Computed values

formula; space group; system; functional; remark; result
Rb2NaIrCl6; I4/m, #87; neutral Cl_i, 30-atom supercell, referenced to the pure elements; PET-OMat-S (machine-learned potential); -; defect formation enthalpy ΔHf 0.65 eV
Hf2ZrCr2N5; R-3m; neutral Hf-on-Cr antisite, 40-atom cell, from the pure elements; r2SCAN+rVV10; doubtful: it includes the strain energy of another functional's geometry; defect formation enthalpy ΔHf -2.58 eV
Mo2Al2B7C; Fmm2, #42; large pair separation; r2SCAN; -; shortest C–C distance 3.626 Å
TaVWSi6; Fmm2, #42; -; r2SCAN+D3(BJ)-ATM; doubtful: it includes the strain energy of another functional's geometry; ΔHf -0.39 eV atom⁻¹